Simulation summary

Q: What does rMS-RPBEl give for a (1 1 0)-oriented OSZn2 surface (space group I-42d) (5.2 Å thick film)?
A: The ionization potential is 5.9 eV.